Computed values

Q: What does GGA-PBEsol give for TaW$_2$MoN$_6$ (space group Cmcm, No. 63)?
A: The ρ is 11.12 g/cm³, the E$_{compound}$ − E$_{competing}$ phases is 130 meV atom⁻¹ and the DOS at the Fermi level is 0.31 per eV per atom.

Task: estimate the r²SCAN result for TiVAl$_2$ (space group I4/mmm, No. 139).
Answer: ρ 4.15 g/cm³, E$_{compound}$ − E$_{competing}$ phases 23 meV atom⁻¹, energy of cohesion 4.51 eV/atom and DOS at the Fermi level 0.45 per eV per atom